## ZnGa2S2Se2 in P1
DFT-PBEsol results
m$_h$* (harmonic average over directions): 0.353 m_e
VRH shear modulus G: 27.70 GPa
Hill-averaged Young's modulus: 69.07 GPa
maximum phonon frequency at Γ (simulation cell): 349.8 cm⁻¹
Poisson's ratio (Hill): 0.247
polycrystalline P-wave velocity: 4.243 km s⁻¹